Simulation summary

## Ta2HfAsP2 (Amm2), on the lattice of Ta2NbAsP2
DFT-HSE06 results
theoretical electronic band gap: 0.00 eV

## ZrAl2Ga (#139)
HSEsol results
remark: without LO-TO splitting
highest optical phonon frequency at Γ: 307 cm^-1

## Mo2CuAl (#123)
DFT-r2SCAN results
remark: without LO-TO splitting
highest optical phonon frequency at Γ: 348 cm^-1

## ZrSHCl (#160)
HSE06+D3(BJ) results
conduction-band effective mass: 0.86 m_0

## ordered Hf0.75Zr0.25C (#123)
DFT-HSE06 results
DOS within ~0.2 eV of EF: 0.081 states/eV per atom

## In4SnO8 (#12)
PBEsol+D3 results
remark: doubtful: it relaxed to a cell whose proportions differ from the given one's by over 8%
volume per atom: 13.7 Å³/atom

## Cs3TeO4F (#215), +3% biaxial strain parallel to (111)
DFT-HSE06 results
theoretical minimum direct energy gap: 5.007 eV

## Cd2TiSe2S2 (#42), using the Cd2SnSe2S2 cell parameters
DFT-r2SCAN results
εs: 11.8